Simulation summary

When monoclinic K₄SSe (C2/m, no. 12) is calculated with rVV10, the elastic Debye temperature is 169.0 K.